When a Zn atom (bonded to 3 O; 2.88 Å from the defect) at interstitial H (charge +1; as a hydroxyl; nearest metals Ga at 2.4 Å, Zn at 2.7 Å, Zn at 2.9 Å, Zn at 2.9 Å and Ga at 3.1 Å) in underdense amorphous InGaZnO4 of density 5.24 g/cm³ is calculated with HSE06 on r2SCAN geometries (remark: such values missed their lab check; a learned potential made the glass), the quadrupole coupling C_Q of ⁶⁷Zn is 47.1 MHz.